With PBE+D3, we obtain for SnZnLa6C2 (P4/mmm, tetragonal) an energy of formation of -0.23 eV/atom. Calculations on Mg3Si (P63/m) with PBEsol yield an energy of formation of -0.01 eV/atom. With SevenNet-0 (machine-learned potential), we obtain for MoSnTe4 (P3m1) (remark: doubtful: it includes the strain energy of another functional's geometry) an energy of formation of -0.16 eV/atom. With PBE, we obtain for MgCd3S2Se2 (P3m1, trigonal) an energy of formation of -0.80 eV/atom.